Computed values

Calculations on NbTi3Sb2P2 [P3m1] (+3% [0001] uniaxial strain, lateral dimensions fixed) with DFT-PBEsol yield a N(E) within ~0.2 eV of E_F of 0.450 states/eV per atom, an E_strain of 9.713 meV atom⁻¹ and a longitudinal stress in uniaxial tension (+) or compression (−) of 5.650 GPa.